AgCu2SbTe4 in I-42m, As substituting for Te, 1 in 20 by GGA-PBEsol => near-Fermi-level density of states (DOS, window half-width ≈ 0.4 eV) 0.370 states/eV per atom
Sr<sub>3</sub>CaSc<sub>2</sub>Ag<sub>8</sub>Ge<sub>6</sub> in Fmm2 by HSE => near-Fermi-level density of states (DOS, window half-width ≈ 0.4 eV) 0.361 states/eV per atom
FePt2Ni in P4/mmm by optB86b-vdW => near-Fermi-level density of states (DOS, window half-width ≈ 0.4 eV) 1.005 states/eV per atom, spin polarization P close to the Fermi level -49.89 %, largest single-site spin moment (m<sub>max</sub>) 3.073 Bohr magnetons
BaPt<sub>2</sub>As<sub>2</sub> in I4/mmm, neutral As vacancy defect (4-fold site), supercell of 30 atoms by r²SCAN => near-Fermi-level density of states (DOS, window half-width ≈ 0.4 eV) 0.399 states/eV per atom
BaLaTe<sub>2</sub> in P6<sub>3</sub>/mmc, neutral interstitial La, supercell of 32 atoms by r²SCAN-L => near-Fermi-level density of states (DOS, window half-width ≈ 0.4 eV) 0.626 states/eV per atom
RuRh<sub>2</sub>Al<sub>3</sub> in P4/mmm, neutral Al vacancy defect (14-fold site), supercell of 24 atoms by OFR2 => near-Fermi-level density of states (DOS, window half-width ≈ 0.4 eV) 0.514 states/eV per atom
Ti2Pt2Se5Te3 in P3m1 by r²SCAN+D3(BJ) => near-Fermi-level density of states (DOS, window half-width ≈ 0.4 eV) 0.408 states/eV per atom, spin polarization P close to the Fermi level 13.86 %, largest single-site spin moment (m<sub>max</sub>) 0.188 Bohr magnetons
Ti3MoRuCo in P4mm, neutral Co-on-Ru antisite, 24-atom cell by r²SCAN => near-Fermi-level density of states (DOS, window half-width ≈ 0.4 eV) 0.765 states/eV per atom
ZrAg2In in P4mm, neutral In-on-Zr antisite, 32-atom cell by HSE => near-Fermi-level density of states (DOS, window half-width ≈ 0.4 eV) 0.402 states/eV per atom
VCr<sub>3</sub> in P4/mmm, neutral O interstitial, supercell of 32 atoms by AM05 => near-Fermi-level density of states (DOS, window half-width ≈ 0.4 eV) 0.688 states/eV per atom
AgP2F12, sheet by GGA-PBEsol (remark: doubtful: the average over energy may be far from the value at the Fermi level itself, and can even change the other way) => near-Fermi-level density of states (DOS, window half-width ≈ 0.4 eV) 0.188 states/eV per atom
La<sub>2</sub>AgAu<sub>3</sub>Sn<sub>4</sub> in P-4m2, neutral Sn vacancy defect (site 1 of 3), supercell of 30 atoms by r²SCAN+SOC => near-Fermi-level density of states (DOS, window half-width ≈ 0.4 eV) 0.362 states/eV per atom